Calculated properties

When P-doped β-Ga₂O₃ (C2/m, 4.17% of Ga sites substituted, 1.6×10²¹ cm⁻³) (periodic array of neutral dopants, site beside 4 O, at the undoped r2SCAN lattice, lowest competing form, site symmetry m) is calculated with r2SCAN (remark: not checked against measurements), the energy relative to the preferred form with site symmetry m is 0.14 eV, the mean bond distance between the phosphorus atom and its first neighbours is 1.560 Å, the shortest P nearest-neighbor distance is 1.550 Å, the longest P nearest-neighbor bond length is 1.568 Å and the P off-center displacement is 0.04 Å.